First-principles data

With SevenNet-l3i5+D3(BJ) (machine-learned potential), we obtain for orthorhombic SiGeO4 (Cmmm) a bulk modulus B0 of 258 GPa.
With MACE-MPA-0 (machine-learned potential), we obtain for tetragonal HfSnO4 (P-421m) a heat of formation of -2.7 eV per atom.